{"compound": "Pb₃SnSe₂Te₂", "space_group": "No. 160", "system": "point defect V_Te× (next to 6 Pb), 32-atom supercell, referenced to the pure elements", "method": "LAK", "remark": "doubtful: it includes the strain energy of another functional's geometry", "E_f [eV]": 1.64}
{"compound": "(010)-oriented anticotunnite Mg₂Si surface", "system": "4.2 Å thin film", "method": "DFT-r2SCAN", "surface energy per unit area [J/m^2]": 0.80}
{"compound": "(110)-oriented Sr₂AgZn surface", "space_group": "No. 123", "system": "10.9 Å thin film", "method": "r²SCAN+SOC", "surface energy per unit area [J/m^2]": 0.57}
{"compound": "(110)-oriented Ca₄AuSnN₂ surface", "space_group": "No. 38", "system": "4.3 Å thin film", "method": "DFT-r2SCAN", "electron work function [eV]": 3.19}
{"compound": "(10-10)-oriented CoSn₈ surface", "space_group": "No. 189", "system": "20.8 Å thin film", "method": "DFT-HSE06", "electronic density of states near the Fermi level (within about 0.2 eV) [states/eV per atom]": 0.429}
{"compound": "(100)-oriented GaAl₄P₄As surface", "space_group": "No. 44", "system": "3.9 Å thin film", "method": "DFT-HSE06", "calculated VBM–CBM gap [eV]": 2.94}
{"compound": "Ru3Rh3Co", "space_group": "R3m", "method": "MACE-MPA-0 (machine-learned potential)", "volume per atom [Å^3/atom]": 13.8}
{"compound": "Sc₂AlNbO₇", "space_group": "No. 8", "system": "point defect V_O× (site 2 of 5), 33-atom supercell, referenced to the pure elements", "method": "DFT-PBEsol", "E_f [eV]": 6.26}
{"compound": "MgZrPdAg", "space_group": "No. 216", "system": "point defect Mg_Zr×, 32-atom supercell, referenced to the pure elements", "method": "PET-OMat-S (machine-learned potential)", "E_f [eV]": -0.08}
{"compound": "stannite Cu₂CdSiTe₄", "system": "point defect Ge_Te, 5% Ge doping", "method": "DFT-r2SCAN", "calculated largest spacing between adjacent energy levels near the Fermi level [eV]": 0.431, "calculated energy gap between occupied and unoccupied states [eV]": 0.000}
{"compound": "(110)-oriented Nb₄Mo surface", "space_group": "No. 87", "system": "5.1 Å thin film", "method": "HSE12", "electronic density of states near the Fermi level (within about 0.2 eV) [states/eV per atom]": 0.908}
{"compound": "(100)-oriented SrZn₂GeSi surface", "space_group": "No. 107", "system": "4.3 Å thin film", "method": "DFT-r2SCAN", "electronic density of states near the Fermi level (within about 0.2 eV) [states/eV per atom]": 0.314}